compound & system & functional & remark & Fermi level depth below the valence band maximum (undoped host, rigid-band approximation, same hole concentration) [eV] & rigid-band DOS at E$_F$ of the host at the same p-type carrier concentration [per eV per cm³] \\
\hline
2H-MoSe2 (P63/mmc) with Nb on 4.17% of the Mo sites (6.7×10²⁰ cm⁻³) & bulk layered crystal, periodic array of neutral dopants, at the undoped r2SCAN+rVV10 lattice, no spin-orbit coupling & TASK on r²SCAN+rVV10 geometries & not checked against measurements & 0.305 & 3.7e+21 \\